Computed values

When a 2D sheet of HfZrS₄ [C2/m, monoclinic] (2-layer stack) is calculated with DFT (LDA), the cleavage energy is 0.30 J/m². When a 2D sheet of 1T-TaS₂ [P-3m1, trigonal] (1 ML) is calculated with PBE+D3(BJ), the cleavage energy is 0.58 J/m². We ran rev-vdW-DF2 on a sheet of PtS2 [P-3m1] (2 layers) and found that its cleavage energy is 0.43 J/m². When a 2D sheet of Mg₂CaCl₆ [C2/m, monoclinic] (1 ML) is calculated with r2SCAN+D3(BJ), the cleavage energy is 0.19 J/m².